Computed values

[HSE03] (110)-oriented tetragonal Ti2VSn surface (space group P4/mmm), 7.0 Å film (remark: doubtful: it includes the strain energy of another functional's geometry): γ_surf = 1.76 J/m2
[DFT-r2SCAN] NbIr (space group P4/mmm), Ni substituting for Ir, 1 in 16: substitution energy E_sub = 0.86 eV